First-principles data

| Crystal | Case | Functional | Remark | Result |
|---|---|---|---|---|
| an O vacancy with added H near the interface of amorphous ZrO2 on amorphous Al2O3 | 0.6 Å into the amorphous ZrO2 from interface 1 | HISS | one site in one model; a metastable level in HSE06; the passivant doesn't stay bonded at the defect; a nearby site is lower; a lower state of another sort isn't counted; includes a wider rearrangement of the stack; its depth differs with its charge; the same calculation in HSE06 missed its lab check | (+3/+2) charge transition level above the a-ZrO$_2$ VBM 4.59 eV; (+2/+1) charge transition level above the a-ZrO$_2$ VBM 2.54 eV |
| near-interfacial V_O defect containing 2 added H atoms, a-ZrO$_2$ on a-SiO$_2$ | 0.3 Å from interface 1 on the amorphous ZrO$_2$ side | HISS | one site in one model; the same calculation in HSE06 missed its lab check | (+2/0) charge transition level above the a-ZrO$_2$ VBM 3.67 eV |